the aqueous cleavage of the Sc-O bond of Sc(OH)2(H2O)-OSc(OH)2(H2O) (a cluster model of Sc2O3) by H2O2 (keeping its O-O bond), 3 further explicit waters, etchant at 1 mol/L, a path on which the metal first binds the new group
functional: LC-ωPBE-D3(BJ)/SMD//B3LYP-D4
remark: this method missed its lab check; in ωB97M-V/SMD it lies below a neighboring minimum, so is no barrier from that side; includes the metal's uptake of water; the metal may hold too few waters; forms with a further bridge, which can be much lower, were left out
Gibbs free energy of the second transition state (H transfer) relative to the separated reactants at 25 °C: -74.3 kJ mol⁻¹

H3O⁺-assisted cleavage of the Si–N bond by HF in water for the SiF3-N(CH3)SiH3 cluster model of SiCN, associative reaction path, 1 M etchant as a preformed complex, 3 added explicit waters
functional: PBE0-D3(BJ)/SMD//B3LYP-D4
remark: this method missed its lab check; in ωB97M-V/SMD it lies below a neighboring minimum, so is no barrier from that side
Gibbs free energy of the second transition state (H transfer) relative to the separated reactants at 25 °C: 28.2 kJ mol⁻¹